Formula	Symmetry	expt.	Method	Remark	Result
orthorhombic YNbO4 (yttrium niobate)	Cmmm	-	MACE-MPA-0 (machine-learned potential)	-	isotropic shear modulus μ (Hill approximation) 68.53 GPa; aggregate Young's modulus Y (VRH) 180.0 GPa; ν_VRH 0.313; polycrystalline longitudinal elastic wave velocity v_l 7.143 km s⁻¹; aggregate shear-wave velocity V_S 3.724 km s⁻¹; Debye temperature (elastic) 517.6 K
orthorhombic Ga2AlP2As	Imm2	-	GFN1-xTB (tight binding)	-	isotropic shear modulus μ (Hill approximation) 36.04 GPa; aggregate Young's modulus Y (VRH) 91.35 GPa
trigonal SiC (silicon carbide)	P3m1	SiC (phase not stated): shear modulus = 170 GPa (polycrystal, 298 K), Poisson's ratio = 0.14 (ceramic), Vickers hardness = 2600 kgf/mm²; SiC (α, P63mc): Young's modulus = 400 GPa (ceramic, sintered)	GFN1-xTB (tight binding)	-	isotropic shear modulus μ (Hill approximation) 135.3 GPa; aggregate Young's modulus Y (VRH) 332.5 GPa; ΔE (vs. P63mc phase) 2.55 meV atom⁻¹; ν_VRH 0.228; theoretical Vickers hardness (H_v, empirical model) 20.44 GPa
MgZnO2	P3m1	-	PET-MAD-S 1.6 (machine-learned potential)	-	isotropic shear modulus μ (Hill approximation) 45.06 GPa; aggregate Young's modulus Y (VRH) 121.3 GPa; ΔE (vs. Pmm2 phase) -20.01 meV atom⁻¹
monoclinic Sr3Mg3N4	P2/m	-	DFT (PBE)	-	isotropic shear modulus μ (Hill approximation) 32.21 GPa; aggregate Young's modulus Y (VRH) 83.32 GPa; ν_VRH 0.294; polycrystalline longitudinal elastic wave velocity v_l 5.622 km s⁻¹; aggregate shear-wave velocity V_S 3.039 km s⁻¹; Debye temperature (elastic) 380.7 K
Fe6Co	C2/m	-	MEAM (force field)	-	isotropic shear modulus μ (Hill approximation) 80.96 GPa; aggregate Young's modulus Y (VRH) 211.9 GPa
trigonal In3As2Sb	P3m1	-	DFT (PBEsol)	doubtful: the k-mesh, or the interpolation on it, may be too coarse	isotropic shear modulus μ (Hill approximation) 20.94 GPa; aggregate Young's modulus Y (VRH) 55.14 GPa; second-order elastic constant C11 79.74 GPa; second-order elastic constant C12 40.72 GPa; ν_VRH 0.317; theoretical Vickers hardness (H_v, empirical model) 3.162 GPa
Co2PtSi6	I4/mmm	-	SevenNet-0 (machine-learned potential)	-	isotropic shear modulus μ (Hill approximation) 12.19 GPa; aggregate Young's modulus Y (VRH) 35.53 GPa; second-order elastic constant C11 165.0 GPa; second-order elastic constant C12 110.5 GPa; second-order elastic constant C13 131.9 GPa; second-order elastic constant C33 169.8 GPa